Computed values

Task: estimate the GLLB-SC result for Zn5CdB2P2O14 (P1).
Answer: electron band mass 0.48 m_e

Task: estimate the DD-RSH-CAM+SOC result for monoclinic La₂Hf₂O₇ (P2₁, No. 4) (on the lattice of La2Ti2O7).
Answer: computed min. direct gap 6.776 eV

Task: estimate the rVV10 result for monoclinic C₂N₄O₄Te₃ (C2/c, No. 15).
Answer: computed VBM–CBM gap 0.3 eV

Task: estimate the LDA result for ZnCd2Sn3O6 (P4mm) (at 4 GPa).
Answer: computed min. direct gap 0.573 eV

Q: What does PBEsol give for monoclinic SrP₂ (P2₁/m, No. 11)?
A: The DOS within ~0.4 eV of EF is 0.219 states/eV per atom.

Q: What does r2SCAN give for orthorhombic ScMn₂B₆ (Immm, No. 71) (spins alternating (010) planes)?
A: The DOS within ~0.4 eV of EF is 0.233 states/eV per atom, the largest single-site spin moment (m_max) is 1.961 μB and the energy referenced to the solution from a ferromagnetic initial guess is -129.2 meV per Mn atom.

Task: estimate the HSEsol result for tetragonal Ir₈Si (I4/mmm, No. 139).
Answer: computed VBM–CBM gap 0.0 eV

Q: What does r²SCAN+rVV10 give for cubic Ga₂RuIr (Fm3̄m, No. 225) (remark: doubtful)?
A: The Fermi velocity averaged over the Fermi surface is 8.747 10⁵ m/s.

Task: estimate the evGW0@PBEsol result for orthorhombic InAl₄AsSb₄ (Imm2, No. 44).
Answer: computed min. direct gap 1.662 eV

Q: What does r2SCAN give for tetragonal Ba₂Mg₄GaSn₃ (P4̄m2, No. 115)?
A: The lattice parameter a is 4.826 angstrom, the lattice parameter c is 12.19 angstrom, the crystal density is 4.665 g/cm3, the average nearest-neighbor distance ⟨dNN⟩ is 3.041 angstrom, the shortest bond length from Ga to its first coordination sphere is 2.881 angstrom and the maximum distance from Ga to its first-shell neighbors is 2.881 angstrom.

Q: What does rVV10 give for monoclinic C₈H₈N₂O₂ (C2/c, No. 15) (remark: without LO-TO splitting)?
A: The highest Γ-point phonon frequency is 3126 cm-1.

Q: What does PBEsol give for Ge2N2O (Cmc21) (+0.75% uniaxial strain along [100])?
A: The strain energy per atom is 0.269 meV atom⁻¹ and the uniaxial stress σ (positive in tension) is 1.114 GPa.